TiAlC$_2$ [P4/mmm, no. 123]
functional: GGA-PBEsol
K$_0$: 225 GPa

ordered Mg$_{0.4}$Zn$_{0.6}$O [Cm, no. 8]
functional: SevenNet-0 (machine-learned potential)
K$_0$: 122 GPa